First-principles data

## ordered Rb₁.₅K₀.₅CuSb in Pm, -2.4% uniaxial strain parallel to [100]
GGA-PBEsol results
cell volume per atom: 33.9 Å^3/atom